Computed values

Al8Mo3 [C2/m], interstitial C, cell with β = 101° / LAK + defect scattering theory (remark: not checked against measurements; only the initial slope, as a whole at.% may add far less; may not be converged with the cell's size) / orientationally averaged specific residual resistivity (dilute limit) 10600 μΩ cm per at.%
CoSi<sub>2</sub> [Fm-3m, no. 225], Ni<sub>i</sub> defect / RPBE + defect scattering theory (remark: not checked against measurements) / Δρ<sub>0</sub>/c in the dilute limit 6.41 μΩ cm per at.%